DFT results

formula	space group	system	theory	remark	result
GaGe₂Sb(110) slab	I-42d, #122	4.2 Å slab	r²SCAN	-	mean nearest-neighbour distance 2.509 Å; distance between the top and bottom atomic planes of the slab 2.923 Å; shortest interatomic distance 2.463 Å
Nb₉Ta₂(001) slab	C2/m, #12	18.6 Å slab	HSEsol	-	N(E) within ~0.2 eV of EF 1.065 states/eV per atom
SnAu₃Ag₂	C2, #5	-	r²SCAN	doubtful: two programs disagree under PBEsol	imaginary part of the refractive index at 589 nm 4.319; refractive index n (λ = 193 nm) 1.297
CdTlSbCl₆	P312, #149	neutral H in an interstitial position, vs. pure elements, 27 atoms/cell	PET-OMat-S (machine-learned potential)	-	E_f 1.42 eV